{"compound": "the aqueous cleavage of the Si-O bond of SiF3-OSi(OH)3 (a cluster model of SiO2) by F⁻ with NH4⁺", "system": "3 further explicit waters, etchant at 1 mol/L, its parts already together, associative path", "method": "ωB97M-V/SMD//B3LYP-D4", "remark": "this method missed its lab check", "ΔG‡(25 °C, largest rise from reactants or any earlier minimum) [kJ/mol]": 39.2, "lg(k/s⁻¹) per bond from Eyring theory at 25 °C and c(preassociated etchant) = 1 mol/L": 5.9}
{"compound": "aqueous cleavage of the B-O bond of [B(OH)3-OSiH3]⁻ (a cluster model of borosilicate glass) by acid hydrolysis with H3O⁺", "system": "3 further explicit waters, etchant at 1 mol/L, dissociative path", "method": "DLPNO-CCSD(T)/CBS//B3LYP-D4 plus ωB97M-V/SMD solvation", "remark": "this method missed its lab check", "ΔG‡(25 °C, largest rise from reactants or any earlier minimum) [kJ/mol]": 35.3, "log10 of the per-bond transition state theory rate in s⁻¹ at 25 °C in 1 M etchant": 6.6}